monoclinic V2O3 was studied in Boltzmann equation in the hybrid HSE06, where its coherence fraction κC/κL at 300 K (HSE06, BTE) equals 1.65 % and its mean relative phonon linewidth at 300 K (HSE06) equals 1.0 %.
Ca2HfO4 (Pbam) was studied in Boltzmann equation in the hybrid HSE06, where its coherence fraction κC/κL at 300 K (HSE06, BTE) equals 4.60 %, its ratio of κL along the most conductive direction to that along the least conductive at 300 K (Boltzmann transport, HSE06) equals 2.40, its lowest directional lattice thermal conductivity at 300 K from the Boltzmann transport equation with HSE06 equals 5.82 W/m-K, its HSE06 mean relative line width of the phonon modes at 300 K from the Peierls-Boltzmann equation equals 2.01 % and its orientation-averaged phonon thermal conductivity at 300 K calculated with the HSE06 hybrid functional equals 8.67 W/m-K.
La2W3O12 (C2/c) was studied in Boltzmann equation in the hybrid HSE06, where its coherence fraction κC/κL at 300 K (HSE06, BTE) equals 18.12 %, its ratio of κL along the most conductive direction to that along the least conductive at 300 K (Boltzmann transport, HSE06) equals 1.23, its phonon thermal conductivity κph at 300 K in the direction of poorest heat conduction, calculated with HSE06 equals 1.70 W/m-K, its HSE06 mean relative line width of the phonon modes at 300 K from the Peierls-Boltzmann equation equals 2.60 % and its HSE06-BTE ⟨κl⟩ at 300 K equals 1.83 W/m-K.
baddeleyite-type LuOF was studied in Boltzmann equation in the hybrid HSE06, where its coherence fraction κC/κL at 300 K (HSE06, BTE) equals 4.15 %, its ratio of κL along the most conductive direction to that along the least conductive at 300 K (Boltzmann transport, HSE06) equals 1.67, its lowest directional lattice thermal conductivity at 300 K from the Boltzmann transport equation with HSE06 equals 5.27 W/m-K, its HSE06 mean relative line width of the phonon modes at 300 K from the Peierls-Boltzmann equation equals 2.08 % and its orientation-averaged phonon thermal conductivity at 300 K calculated with the HSE06 hybrid functional equals 7.13 W/m-K.
Within Boltzmann equation in the hybrid HSE06, Ga2GeTe (I-42d) is found to have a coherence fraction κC/κL at 300 K (HSE06, BTE) of 1.00 %, a ratio of κL along the most conductive direction to that along the least conductive at 300 K (Boltzmann transport, HSE06) of 1.11, a lowest directional lattice thermal conductivity at 300 K from the Boltzmann transport equation with HSE06 of 8.81 W/m-K, a HSE06 mean relative line width of the phonon modes at 300 K from the Peierls-Boltzmann equation of 1.00 % and an orientation-averaged phonon thermal conductivity at 300 K calculated with the HSE06 hybrid functional of 9.4 W/m-K.
LaRhSe3 (Pnma) was studied in Boltzmann equation in the hybrid HSE06, where its coherence fraction κC/κL at 300 K (HSE06, BTE) equals 3.80 %, its ratio of the largest to the smallest principal lattice thermal conductivity at 300 K calculated with the HSE06 hybrid functional equals 3.55, its phonon thermal conductivity κph at 300 K in the direction of poorest heat conduction, calculated with HSE06 equals 2.14 W/m-K, its mean relative phonon linewidth at 300 K (HSE06) equals 0.8 % and its HSE06-BTE ⟨κl⟩ at 300 K equals 4.19 W/m-K.
Within Boltzmann equation in the hybrid HSE06, Zn2SnGeP4 (I-4) is found to have a coherence fraction κC/κL at 300 K (HSE06, BTE) of 0.24 %, a ratio of κL along the most conductive direction to that along the least conductive at 300 K (Boltzmann transport, HSE06) of 1.00, a lowest directional lattice thermal conductivity at 300 K from the Boltzmann transport equation with HSE06 of 32.86 W/m-K, a HSE06 mean relative line width of the phonon modes at 300 K from the Peierls-Boltzmann equation of 0.64 % and an orientation-averaged phonon thermal conductivity at 300 K calculated with the HSE06 hybrid functional of 32.9 W/m-K.
CuIn2AsS2 (I-4m2) was studied in Boltzmann equation in the hybrid HSE06, where its coherence fraction κC/κL at 300 K (HSE06, BTE) equals 1.64 %, its ratio of κL along the most conductive direction to that along the least conductive at 300 K (Boltzmann transport, HSE06) equals 1.21, its lowest directional lattice thermal conductivity at 300 K from the Boltzmann transport equation with HSE06 equals 5.74 W/m-K, its mean relative phonon linewidth at 300 K (HSE06) equals 2.9 % and its HSE06-BTE ⟨κl⟩ at 300 K equals 6.55 W/m-K.
ilmenite-type ZnGeO3 (R-3) was studied in Boltzmann equation in the hybrid HSE06, where its coherence fraction κC/κL at 300 K (HSE06, BTE) equals 4.32 %, its ratio of κL along the most conductive direction to that along the least conductive at 300 K (Boltzmann transport, HSE06) equals 1.65, its lowest directional lattice thermal conductivity at 300 K from the Boltzmann transport equation with HSE06 equals 6.13 W/m-K, its HSE06 mean relative line width of the phonon modes at 300 K from the Peierls-Boltzmann equation equals 1.85 % and its orientation-averaged phonon thermal conductivity at 300 K calculated with the HSE06 hybrid functional equals 8.8 W/m-K.
Sb8Te9 (R-3m) was studied in Boltzmann equation in the hybrid HSE06+D3 (remark: relaxed again to a c axis 7% shorter than its try's), where its coherence fraction κC/κL at 300 K (HSE06, BTE) equals 17.34 % and its mean relative phonon linewidth at 300 K (HSE06) equals 2.2 %.
Cu3SnP7 (P21/m) was studied in Boltzmann equation in the hybrid HSE06, where its coherence fraction κC/κL at 300 K (HSE06, BTE) equals 4.88 %, its ratio of the largest to the smallest principal lattice thermal conductivity at 300 K calculated with the HSE06 hybrid functional equals 1.57, its phonon thermal conductivity κph at 300 K in the direction of poorest heat conduction, calculated with HSE06 equals 2.54 W/m-K, its mean relative phonon linewidth at 300 K (HSE06) equals 1.4 % and its HSE06-BTE ⟨κl⟩ at 300 K equals 3.14 W/m-K.
LiAlSi (F-43m) was studied in Boltzmann equation in the hybrid HSE06, where its coherence fraction κC/κL at 300 K (HSE06, BTE) equals 0.72 %, its ratio of κL along the most conductive direction to that along the least conductive at 300 K (Boltzmann transport, HSE06) equals 1.00, its lowest directional lattice thermal conductivity at 300 K from the Boltzmann transport equation with HSE06 equals 19.84 W/m-K, its mean relative phonon linewidth at 300 K (HSE06) equals 0.8 % and its HSE06-BTE ⟨κl⟩ at 300 K equals 19.84 W/m-K.
Within Boltzmann equation in the hybrid HSE06, SrPo (Fm-3m) is found to have a coherence fraction κC/κL at 300 K (HSE06, BTE) of 0.67 %, a ratio of κL along the most conductive direction to that along the least conductive at 300 K (Boltzmann transport, HSE06) of 1.00, a phonon thermal conductivity κph at 300 K in the direction of poorest heat conduction, calculated with HSE06 of 5.60 W/m-K, a HSE06 mean relative line width of the phonon modes at 300 K from the Peierls-Boltzmann equation of 1.40 % and a HSE06-BTE ⟨κl⟩ at 300 K of 5.60 W/m-K.
tavorite V(PO4)F was studied in Boltzmann equation in the hybrid HSE06, where its coherence fraction κC/κL at 300 K (HSE06, BTE) equals 5.15 % and its HSE06 mean relative line width of the phonon modes at 300 K from the Peierls-Boltzmann equation equals 1.53 %.
Sr3IrO6 (P21/c) was studied in Boltzmann equation in the hybrid HSE06, where its coherence fraction κC/κL at 300 K (HSE06, BTE) equals 19.00 % and its HSE06 mean relative line width of the phonon modes at 300 K from the Peierls-Boltzmann equation equals 3.80 %.
CuInAl4S8 (R3m) was studied in Boltzmann equation in the hybrid HSE06, where its coherence fraction κC/κL at 300 K (HSE06, BTE) equals 7.56 %, its ratio of κL along the most conductive direction to that along the least conductive at 300 K (Boltzmann transport, HSE06) equals 1.21, its lowest directional lattice thermal conductivity at 300 K from the Boltzmann transport equation with HSE06 equals 4.10 W/m-K, its HSE06 mean relative line width of the phonon modes at 300 K from the Peierls-Boltzmann equation equals 2.22 % and its orientation-averaged phonon thermal conductivity at 300 K calculated with the HSE06 hybrid functional equals 4.4 W/m-K.
Y2Sc2Ga2O (I4/mmm) was studied in Boltzmann equation in the hybrid HSE06, where its coherence fraction κC/κL at 300 K (HSE06, BTE) equals 0.85 % and its HSE06 mean relative line width of the phonon modes at 300 K from the Peierls-Boltzmann equation equals 0.84 %.
Within Boltzmann equation in the hybrid HSE06, CaMoN3 (C2/m) is found to have a coherence fraction κC/κL at 300 K (HSE06, BTE) of 4.00 %, a ratio of κL along the most conductive direction to that along the least conductive at 300 K (Boltzmann transport, HSE06) of 2.06, a lowest directional lattice thermal conductivity at 300 K from the Boltzmann transport equation with HSE06 of 4.67 W/m-K, a mean relative phonon linewidth at 300 K (HSE06) of 2.0 % and an orientation-averaged phonon thermal conductivity at 300 K calculated with the HSE06 hybrid functional of 7.05 W/m-K.
Within Boltzmann equation in the hybrid HSE06, In2SnTe (I-42d) is found to have a coherence fraction κC/κL at 300 K (HSE06, BTE) of 2.00 %, a ratio of κL along the most conductive direction to that along the least conductive at 300 K (Boltzmann transport, HSE06) of 1.10, a lowest directional lattice thermal conductivity at 300 K from the Boltzmann transport equation with HSE06 of 3.76 W/m-K, a HSE06 mean relative line width of the phonon modes at 300 K from the Peierls-Boltzmann equation of 1.80 % and an orientation-averaged phonon thermal conductivity at 300 K calculated with the HSE06 hybrid functional of 4 W/m-K.
wurtzite MgTe was studied in Boltzmann equation in the hybrid HSE06, where its coherence fraction κC/κL at 300 K (HSE06, BTE) equals 0.21 %, its ratio of κL along the most conductive direction to that along the least conductive at 300 K (Boltzmann transport, HSE06) equals 1.21, its lowest directional lattice thermal conductivity at 300 K from the Boltzmann transport equation with HSE06 equals 14.22 W/m-K, its HSE06 mean relative line width of the phonon modes at 300 K from the Peierls-Boltzmann equation equals 0.94 % and its orientation-averaged phonon thermal conductivity at 300 K calculated with the HSE06 hybrid functional equals 15.2 W/m-K.
Within Boltzmann equation in the hybrid HSE06, Cd2GeO4 (Imma) is found to have a coherence fraction κC/κL at 300 K (HSE06, BTE) of 8.00 %, a ratio of κL along the most conductive direction to that along the least conductive at 300 K (Boltzmann transport, HSE06) of 1.23, a lowest directional lattice thermal conductivity at 300 K from the Boltzmann transport equation with HSE06 of 5.30 W/m-K, a HSE06 mean relative line width of the phonon modes at 300 K from the Peierls-Boltzmann equation of 3.50 %, a HSE06-BTE ⟨κl⟩ at 300 K of 5.89 W/m-K and an orientation-averaged phonon thermal conductivity at 300 K for a crystallite size of 20 nm, calculated with the HSE06 hybrid functional of 2.5 W/m-K.